First-principles data

At the GGA-PBEsol level, a (010)-oriented surface of AgSeTl [Pnma] (film 4.6 angstroms in thickness) shows an electron affinity of 3.42 eV.

At the GGA-PBE level, a (110)-oriented surface of BLiO2 [I-42d] (film 6.0 angstroms in thickness) shows an electron affinity of 1.07 eV.

According to GGA-PBE, the (10-10) surface of wurtzite ZnO [P63mc] (5.7 Å film) has an electron affinity of 4.55 eV. In experiments on the (10-10) surface of ZnO (P63mc), the electron affinity is 4.6 eV (single crystal, (10-10) face, sputtered and annealed, extrapolated to time zero after annealing, ARUPS).

According to DFT-LDA, a (11-20)-oriented surface of Cd2S4SeZn3 [R3m] (film 7.9 angstroms in thickness) has an electron affinity of 4.21 eV.

According to HSE06@PBE, the (001) surface of stishovite (SiO2) [P42/mnm] (5.4 Å film) has an electron affinity of 3.20 eV. When SiO2 (amorphous) is measured, the electron affinity is 0.9 eV (298 K).

At the GGA-PBE level, a (001) slab of SrTe (≈13 Å thick, Sr → Ca substitution at the outermost Sr sites) shows an electron affinity of 3.02 eV.

According to r2SCAN meta-GGA, the (110) surface of PbSnO3 [Cmcm] (6.2 Å film) has an electron affinity of 3.42 eV.

At the DFT-LDA level, a (110)-oriented surface of C2GeSi3 [C2221] (film 9.1 angstroms in thickness) shows an electron affinity of 4.37 eV.

At the GGA-PBE level, a (110)-oriented surface of Bi2CdSi [I-42d] (film 4.6 angstroms in thickness) shows an electron affinity of 3.94 eV.

According to DFT-LDA, an isolated sheet of Hf2SSe2Te [Pm] (1 monolayer) has an electron affinity of 5.11 eV.

According to PBE0+D3(BJ), a (10-10)-oriented surface of WZ AsIn (film 7.5 angstroms in thickness) has an electron affinity of 3.51 eV. As measured, AsIn (phase not stated) has an electron affinity of 4.9 eV (vacuum-cleaved surface).

According to r²SCAN+D4, the (110) surface of MgO [Fm-3m] (6.0 Å film) has an electron affinity of 2.34 eV. In experiments on MgO (Fm-3m), the electron affinity is 1 eV.

At the PBE0@PBE level, a (11-20)-oriented surface of CdTe2Zn [R3m] (film 6.6 angstroms in thickness) shows an electron affinity of 3.10 eV.

According to RPBE, a (11-20)-oriented surface of AsGa2N [P3m1] (film 7.3 angstroms in thickness) has an electron affinity of 4.30 eV.

According to r2SCAN meta-GGA, a (0001)-oriented surface of Te [P3121] (film 6.0 angstroms in thickness) has an electron affinity of 5.52 eV. Experiment gives Te (P3121) an electron affinity of 4.6 eV.

At the DFT-LDA level, a (311)-oriented surface of H2Sr [Fm-3m] (film 10.6 angstroms in thickness) shows an electron affinity of 2.55 eV.